Computed values

Within r²SCAN, the (100) Ga$_5$Ti$_2$ surface (space group No. 127) (18.1 Å slab) is found to have a computed band gap of 0.00 eV.
Ag$_3$Au$_{12}$Pd (space group No. 123) was studied in GGA-PBEsol, where its density of states within about 0.4 eV of the Fermi level equals 0.315 states/eV per atom.
Within GGA-PBEsol, the (100) NiTiGe$_2$ surface (space group No. 129) (7.4 Å slab) is found to have a density of states within about 0.2 eV of the Fermi level of 0.830 states/eV per atom.
The (110) surface of AgCu2 (space group I4/mmm) (5.7 Å film) was studied in mBEEF (remark: doubtful: it includes the strain energy of another functional's geometry), where its surface energy equals 1.07 J/m².
the (010) Sr$_2$SbSnP surface (space group No. 11) (17.6 Å slab) was studied in HSE, where its computed smallest direct gap equals 0.772 eV.
A neutral Ru vacancy (next to 4 Al and 4 Ta) in TiTa2Ru6Al3 (space group P-3m1) (36-atom cell) was studied in HSE, where its density of states within about 0.4 eV of the Fermi level equals 0.302 states/eV per atom.
Experimentally, bulk PbO (phase not stated) has a band gap of 2.8 eV. A 2D form of PbO (space group No. 186) (1 ML) was studied in vdW-DF-cx, where its computed band gap equals 2.40 eV.
Within GGA-PBEsol, a neutral V$_\text{Rh}$ center in Zn$_4$RhSc (space group No. 216) (24-atom simulation cell) is found to have a computed gap between filled and empty levels of 0.000 eV.